DFT results

otherwise H-covered Si(001)-2×1, reaction SiCl4(g) → SiCl3* + Cl* (dissociative adsorption; SiCl3 goes to the Ge atom and Cl to the Si atom) at neighbouring atoms of two dimers in one row (bare Si and bare Ge), 2.36 nm² cell
functional: transition-state theory on RPBE//r2SCAN+rVV10
remark: r2SCAN+rVV10 missed its lab check on barriers
lg(r/s⁻¹) per free surface site, gas → TS, 1 Torr, 400 °C: -3.7
lg(r/s⁻¹) per free surface site, gas → TS, 1 Torr, 600 °C: -2.4
lg(r/s⁻¹) per free surface site, gas → TS, 1 Torr, 800 °C: -1.5
lg(r/s⁻¹) per free surface site, gas → TS, 1 Torr, 1000 °C: -0.9

cluster of 6 Cu atoms on TiN(111) where the next N layer is replaced in full by F, lowest-energy structure found, unreacted with the surface
functional: r2SCAN+rVV10
remark: this method missed its lab check; an idealized termination
per-atom dissociation energy of the supported cluster into isolated adatoms: 2.01 eV
reaction energy for cluster(N) → cluster(N−1) + isolated adatom, all adsorbed: 2.84 eV
E_f/atom, referenced to the bulk metal: 1.92 eV
binding energy per atom relative to free atoms (positive = bound): 2.22 eV
energy to split into supported clusters of 4 and 2 atoms: 2.98 eV
energy to split into supported clusters of 3 and 3 atoms: 3.24 eV

WOCl2 + Cl⁺ dissociation channel of isolated WOCl3⁺
functional: ωB97M-V//ωB97X-D3(BJ)
remark: not checked against measurements; a ground state's spin is unsure
D(0 K): 8.56 eV

pseudomorphic V/Pt(110)
functional: rev-vdW-DF2
remark: the same calculation in r2SCAN+rVV10 missed its lab check on wetting
layer 1 addition energy per atom, relative to the equilibrium bulk metal (negative: wets): -0.84 eV
layer 2 addition energy per atom, relative to the equilibrium bulk metal: 0.61 eV
layer 3 addition energy per atom, relative to the equilibrium bulk metal: -0.40 eV
Δγ = (EML/sub − E_sub − N E_bulk)/A: -1.21 J m-2
burial energy per atom of the first monolayer, below the substrate's top layer: -0.56 eV

bare RuAl(110) following sulfur adsorption, 16.0 × 10¹⁴ cm⁻² S added, reaction 1/2 S2(g) → S(surface), simulation cell with a 1.00 nm² cross-section parallel to the surface
functional: rev-vdW-DF2//r2SCAN+rVV10
remark: r2SCAN+rVV10 missed its lab check; a rebuilt layer, which a real surface needn't reach; r2SCAN+rVV10's magnetism here may be an artefact
average reaction energy from zero to this coverage: -2.00 eV
average reaction energy from 12.0 per nm² to this coverage: -1.36 eV

FeO(OH) + OH dissociation channel of the isolated FeO(OH)2 molecule
functional: PBE0-D3(BJ)//ωB97X-D3(BJ)
remark: not checked against measurements; the double hybrid and the other functionals disagree; a ground state's spin is unsure
bond dissociation energy at 0 K: 2.82 eV

LiNbO3 (R3c), LiNbO3-type structure, in tension along [10-11], other stresses relaxed
functional: DFT (r2SCAN)
remark: the structure may change to another form before the highest stress; past the first instability in r2SCAN
true stress in tension at 10% strain: 10.5 GPa
true stress in tension at 11.2% strain: 10.5 GPa
true stress in tension at 12.5% strain: 10.6 GPa
true stress in tension at 15% strain: 11.2 GPa
true stress in tension at 17.5% strain: 11.6 GPa
true stress in tension at 20% strain: 11.7 GPa

SiN* → N* + Si* on Ru(0001)
functional: rev-vdW-DF2
remark: not checked against measurements
energy change of the surface reaction, each species adsorbed on its own: -0.55 eV

amorphous In-Ga-Zn oxide (In:Ga:Zn = 2:1:2), O atom (of a hydroxyl; neighbours Zn at 1.90 Å (which has 4 O), In at 2.10 Å (6 O); H at 1.011 Å; 1.01 Å from the defect) at interstitial H (charge -1; as a hydroxyl; nearest metals Zn at 2.3 Å, Zn at 2.4 Å, In at 2.5 Å, In at 2.7 Å and In at 3.3 Å)
functional: r2SCAN ΔSCF
remark: a learned potential made the glass; metals trap two of the electrons, and in HSE06 such forms are almost never as stable as charge +1; includes a lasting rearrangement of the glass; without the cell's charged background, about 0.2 eV higher per unit of positive charge
O 1s core-level shift (CLS) from the mean O binding energy in the pristine film: 0.34 eV

bare NiAl(110), reaction Hf(NMe2)4 → C8H23HfN4* + H* (by C-H scission; Hf(NMe2)4 = tetrakis(dimethylamido)hafnium) at a full inhibitor layer of aniline (bound by aniline → C6H6N* + ½ H2; 4.3 per nm²), 0.92 nm² cell, gas at 10 Pa
functional: transition-state theory on rev-vdW-DF2//r2SCAN+rVV10
remark: not checked against measurements; a higher saddle may lie on the way; an unconfirmed saddle; the inhibitors move aside, over an unknown barrier; with estimated vibrations
Arrhenius activation energy of the surface reaction starting from the adsorbed state at 250 °C: 3.09 eV
base-10 logarithm of the unimolecular rate constant from the adsorbed state in s⁻¹ at 250 °C: -21.2
log10 of the back-reaction rate constant in s⁻¹ at 250 °C: -5.8
log10 of the reaction probability at 250 °C: -34.9

aqueous oxidation of the Si-H bond of Si-H on the dimer of a nine-atom cage cut from Si(100) and capped with H (a cluster model of silicon) by HO2⁻, extra explicit H2O: 3, etchant: 1 mol/L, reaction type: multistep oxidation
functional: ωB97M-V/C-PCM//B3LYP-D4
remark: this method missed its lab check; probably too high, as this functional overestimates saddles with a long O-O bond
Δ‡G at 25 °C (greatest increase from the reactants or any preceding local minimum): 85.4 kJ/mol
decadic logarithm of the Eyring–Polanyi rate per bond in s⁻¹ at 25 °C with etchant at 1 mol dm⁻³: -2.2

MoO(NH)(OH)Cl2(ad) → MoO(NH)(OH)Cl(ad) + Cl(ad) on β-Mo2N(001) (Mo/N-terminated)
functional: optB88-vdW//rev-vdW-DF2
remark: this method puts whole depositions too far uphill
energy change of the surface reaction, each species adsorbed on its own: -0.90 eV